Calculated properties

| Crystal | System | Functional | Remark | Result |
|---|---|---|---|---|
| TiO₂/SiO₂ superlattice (anatase structure, (001) orientation) | 1 and 1 cation planes in turn, stress-free, space group I-4m2, the ideal anatase cell's axes a ≤ b | GGA-PBEsol | the same calculation in r2SCAN+rVV10 missed its lab check | soft-mode frequency ω_s in the a direction 382 cm-1; soft-mode frequency along the b axis 382 cm-1; frequency of the c-polarised soft phonon 460 cm-1; a-axis soft-mode contribution normalized to the a-axis ionic dielectric constant 0.24; soft-mode fraction of the ionic dielectric tensor component ε_ion,bb 0.24; Δε_soft/ε_ion along c 0.63 |
| perovskite SrTiO3 with 1 La for Sr and 1 Al for Ti in 4 formula units | lowest arrangement found, (110) film at +2% biaxial strain, space group P1, pseudocubic axes a ≤ b | GGA-PBEsol | the same calculation in r2SCAN+rVV10 missed its lab check; functionals disagree on how polar it is; for one orientation of the dopants; the cell is polar, so this may be a frozen ferroelectric's response; r2SCAN+rVV10 missed a lab check of how strain shifts anatase's soft mode; omits the quantum motion that keeps real SrTiO3 non-polar | soft-mode frequency ω_s in the a direction 81 cm-1; soft-mode frequency along the b axis 108 cm-1; frequency of the c-polarised soft phonon 103 cm-1; a-axis soft-mode contribution normalized to the a-axis ionic dielectric constant 0.32; soft-mode fraction of the ionic dielectric tensor component ε_ion,bb 0.14; Δε_soft/ε_ion along c 0.25 |
| rutile cell of 8 TiO₂ formula units with 1 Ti replaced with Mg and 1 O atom removed | lowest arrangement found, stress-free, space group Cm, the ideal rutile cell's axes a ≤ b | GGA-PBEsol | the same calculation in r2SCAN+rVV10 missed its lab check; the cell is polar, so this may be a frozen ferroelectric's response; undoped rutile TiO2 comes out much too soft | soft-mode frequency ω_s in the a direction 33 cm-1; soft-mode frequency along the b axis 33 cm-1; frequency of the c-polarised soft phonon 88 cm-1; a-axis soft-mode contribution normalized to the a-axis ionic dielectric constant 0.21; soft-mode fraction of the ionic dielectric tensor component ε_ion,bb 0.21; Δε_soft/ε_ion along c 0.29 |
| 8-formula-unit SrTiO₃ perovskite supercell with 4 Ca substituted for Sr | one quasi-random cell, (110) film at 0% biaxial strain, space group Pm, pseudocubic axes a ≤ b | DFT-LDA | the same calculation in r2SCAN+rVV10 missed its lab check; the perovskite cell's tilts and polarity may come from its cation order; for one orientation of the dopants; the cell is polar, so this may be a frozen ferroelectric's response; r2SCAN+rVV10 missed a lab check of how strain shifts anatase's soft mode; omits the quantum motion that keeps real SrTiO3 non-polar | soft-mode frequency ω_s in the a direction 37 cm-1; soft-mode frequency along the b axis 68 cm-1; frequency of the c-polarised soft phonon 104 cm-1; a-axis soft-mode contribution normalized to the a-axis ionic dielectric constant 0.81; soft-mode fraction of the ionic dielectric tensor component ε_ion,bb 0.15; Δε_soft/ε_ion along c 0.37 |
| perovskite-phase SrGeO₃ | stress-free, space group Pm-3m, pseudocubic axes a ≤ b ≤ c | r²SCAN+rVV10 | this method missed its lab check; its symmetry isn't settled | soft-mode frequency ω_s in the a direction 183 cm-1; soft-mode frequency along the b axis 183 cm-1; frequency of the c-polarised soft phonon 183 cm-1 |
| perovskite BaTiO3 | (001) film clamped to the lattice of SrVO3, space group P4mm, pseudocubic axes a ≤ b | r²SCAN+rVV10 | this method missed its lab check; the cell is polar, so this may be a frozen ferroelectric's response; r2SCAN+rVV10 missed a lab check of how strain shifts anatase's soft mode | soft-mode frequency ω_s in the a direction 221 cm-1; soft-mode frequency along the b axis 221 cm-1; frequency of the c-polarised soft phonon 168 cm-1; a-axis soft-mode contribution normalized to the a-axis ionic dielectric constant 0.80; soft-mode fraction of the ionic dielectric tensor component ε_ion,bb 0.80; Δε_soft/ε_ion along c 0.63 |
| rutile TiO2 with 1 Si for Ti in 8 formula units | (001) film at +2% biaxial strain, space group C2, the ideal rutile cell's axes a ≤ b | DFT-LDA | the same calculation in r2SCAN+rVV10 missed its lab check; functionals disagree on how polar it is; the cell is polar, so this may be a frozen ferroelectric's response; r2SCAN+rVV10 missed a lab check of how strain shifts anatase's soft mode; undoped rutile TiO2 comes out much too soft | soft-mode frequency ω_s in the a direction 50 cm-1; soft-mode frequency along the b axis 50 cm-1; frequency of the c-polarised soft phonon 117 cm-1; a-axis soft-mode contribution normalized to the a-axis ionic dielectric constant 0.15; soft-mode fraction of the ionic dielectric tensor component ε_ion,bb 0.15; Δε_soft/ε_ion along c 0.33 |
| (111) superlattice composed of the perovskites SrTiO₃ and SrHfO₃ | 3 and 1 cation planes in turn, stress-free, space group P-1, pseudocubic axes a ≤ b ≤ c | r²SCAN+rVV10 | this method missed its lab check; omits the quantum motion that keeps real SrTiO3 non-polar | soft-mode frequency ω_s in the a direction 99 cm-1; soft-mode frequency along the b axis 78 cm-1; frequency of the c-polarised soft phonon 78 cm-1; a-axis soft-mode contribution normalized to the a-axis ionic dielectric constant 0.36; soft-mode fraction of the ionic dielectric tensor component ε_ion,bb 0.57; Δε_soft/ε_ion along c 0.11 |